## PtSSe on HfNI
r2SCAN+rVV10 with HSE06 band edges results
conduction band offset ΔEc (positive if lower in the bottom layer): 0.025 eV

## PdS2/HfSSe bilayer
r2SCAN+rVV10 with HSE06 band edges results
conduction band offset ΔEc (positive if lower in the bottom layer): 0.772 eV

## CdPSe3 on In2Se3-oct
r2SCAN+rVV10 with HSE06 band edges results
conduction band offset ΔEc (positive if lower in the bottom layer): 1.492 eV

## WTe2 on PtTeSe
r2SCAN+rVV10 with HSE06 band edges results
conduction band offset ΔEc (positive if lower in the bottom layer): 0.673 eV

## PtSSe/W0.5Mo0.5S2 bilayer
r2SCAN+rVV10 with HSE06 band edges results
conduction band offset ΔEc (positive if lower in the bottom layer): 0.079 eV

## Mo0.75W0.25Se2 on ZrSSe
r2SCAN+rVV10 with HSE06 band edges results
conduction band offset ΔEc (positive if lower in the bottom layer): 1.137 eV

## MoSTe on phosphorene
r2SCAN+rVV10 with HSE06 band edges results
conduction band offset ΔEc (positive if lower in the bottom layer): 0.511 eV

## WSeS/W0.25Mo0.75S2 bilayer
r2SCAN+rVV10 with HSE06 band edges results
conduction band offset ΔEc (positive if lower in the bottom layer): 0.077 eV

## GaSe/W0.75Mo0.25S2 bilayer
r2SCAN+rVV10 with HSE06 band edges results
conduction band offset ΔEc (positive if lower in the bottom layer): 0.565 eV

## W0.5Mo0.5S2/WS2 bilayer
r2SCAN+rVV10 with HSE06 band edges results
conduction band offset ΔEc (positive if lower in the bottom layer): -0.221 eV

## W0.5Mo0.5Se2/MgAl2Se4 bilayer
r2SCAN+rVV10 with HSE06 band edges results
conduction band offset ΔEc (positive if lower in the bottom layer): -0.376 eV

## Mo0.75W0.25Te2 on MoSeTe
r2SCAN+rVV10 with HSE06 band edges results
conduction band offset ΔEc (positive if lower in the bottom layer): -0.242 eV

## MoSSe/W0.75Mo0.25Te2 bilayer
r2SCAN+rVV10 with HSE06 band edges results
conduction band offset ΔEc (positive if lower in the bottom layer): -0.009 eV

## ZrSeS/MoS2 bilayer
r2SCAN+rVV10 with HSE06 band edges results
conduction band offset ΔEc (positive if lower in the bottom layer): -0.704 eV

## ZrSSe/PdSe2 bilayer
r2SCAN+rVV10 with HSE06 band edges results
conduction band offset ΔEc (positive if lower in the bottom layer): -1.137 eV

## ZrSe2/WTeS bilayer
r2SCAN+rVV10 with HSE06 band edges results
conduction band offset ΔEc (positive if lower in the bottom layer): -0.514 eV

## SiH/GaSe bilayer
r2SCAN+rVV10 with HSE06 band edges results
conduction band offset ΔEc (positive if lower in the bottom layer): 0.700 eV

## HfNI/HfNCl bilayer
r2SCAN+rVV10 with HSE06 band edges results
conduction band offset ΔEc (positive if lower in the bottom layer): 0.274 eV

## HfSeS/MoSi2N4 bilayer
r2SCAN+rVV10 with HSE06 band edges results
conduction band offset ΔEc (positive if lower in the bottom layer): -1.175 eV

## MoSeS/HfSeS bilayer
r2SCAN+rVV10 with HSE06 band edges results
conduction band offset ΔEc (positive if lower in the bottom layer): 0.366 eV

## Cu2WS4/HfNBr bilayer
r2SCAN+rVV10 with HSE06 band edges results
conduction band offset ΔEc (positive if lower in the bottom layer): 0.134 eV

## PdSe2/MoSe2 bilayer
r2SCAN+rVV10 with HSE06 band edges results
conduction band offset ΔEc (positive if lower in the bottom layer): 0.129 eV

## PtSeS/PtTeSe bilayer
r2SCAN+rVV10 with HSE06 band edges results
conduction band offset ΔEc (positive if lower in the bottom layer): 0.001 eV

## GaSe/ZnPS3 bilayer
r2SCAN+rVV10 with HSE06 band edges results
conduction band offset ΔEc (positive if lower in the bottom layer): -0.004 eV